## Ti₄PbC₃ (P6₃/mmc)
r²SCAN results
average volume per atom: 12.8 Å^3/atom

## YCuTe2 (P3m1)
r2SCAN+rVV10 results
remark: with spin-orbit coupling
energy above the convex hull of competing phases: 31 meV atom⁻¹

## BaMg2 (P63/mmc)
isotropic Eliashberg theory in r2SCAN results
r2SCAN superconducting transition temperature from isotropic Eliashberg theory including any spin-orbit correction: 0.2 K

## La₃PbN (Pm3̄m)
the Boltzmann equation for a metal (r2SCAN, scaled by Ziman's formula, with PBEsol's spin-orbit correction) results
ρph(77 K) from Ziman's formula (r2SCAN, with any SOC correction): 8.47 μΩ·cm

## LaTi4N6 (Cmcm)
r²SCAN results
average volume per atom: 11.0 Å^3/atom

## Bi₂In₂Se₅ (P3m1)
G0W0@r2SCAN (with r2SCAN's spin-orbit coupling added) results
calculated minimum direct band gap (G0W0+SOC): 0.43 eV
calculated offset of the smallest direct gap above the band gap in G0W0 with SOC: 0.00 eV

## Y2Te3 (Fddd)
derived from AMSET without the carriers' screening of phonons (r2SCAN's bands fitted to HSE06's, with spin-orbit coupling), and from the phonons' Boltzmann equation (r2SCAN+rVV10) results
n-type zT_max at 900 K with κ_lat extrapolated from 300 K: 0.88

## Ca₃N₂ (P3̄m1)
r²SCAN results
mass density: 2.88 g/cm³
energy above the convex hull of competing phases: 87 meV atom⁻¹
atomisation energy per atom: 4.04 eV per atom
experiment: Ca3N2 (Ia-3): density 2.56 g/cm³ (X-ray density)

## Ge₄SbTe₅ (Immm)
G0W0@r2SCAN results
band narrowing at EF from r2SCAN to G0W0: -4 %
width of the occupied bands in r²SCAN-based single-shot GW: 10.28 eV
quasiparticle renormalization factor Z at EF from G₀W₀ on top of r²SCAN: 0.744

## Tb₃Ga₈ (110) surface (Immm)
r²SCAN results
electron work function: 3.99 eV

## La₂InGa₂ (Cmmm)
r²SCAN results
calculated band gap Eg: 0.00 eV

## chalcopyrite MgSnAs2 (I-42d), temperature: 300, doping: 20
a constant relaxation time in r2SCAN with spin-orbit coupling results
constant-relaxation-time thermoelectric power for 10²⁰ holes/cm³ at 300 K: 132 μV K⁻¹

## AgCuHgGeTe₄ (I4̄), temperature: 300
HSE results
remark: k-mesh untested
lattice thermal conductivity along the most conductive direction at 300 K from the Boltzmann transport equation with HSE06: 1.53 W/(m K)
directionally averaged lattice thermal conductivity κL of the isotopically pure crystal at 300 K from the HSE06 phonon BTE: 1.52 W/(m K)
κ_lat (a axis, 300 K, HSE06 BTE): 1.53 W/(m K)
lattice thermal conductivity κb at 300 K from HSE06 BTE calculations: 1.53 W/(m K)
HSE06 κph(300 K) along the crystallographic c axis from the Peierls–Boltzmann equation: 1.46 W/(m K)

## BiIn2Te3 (P-3m1), (01-12) surface
r2SCAN+rVV10 results
electron work function: 4.30 eV

## Ti₃C₂ (P3̄m1)
r²SCAN results
K0: 165 GPa

## Tm₂Ni₂Sn (P4/mbm)
r²SCAN results
average volume per atom: 18.7 Å^3/atom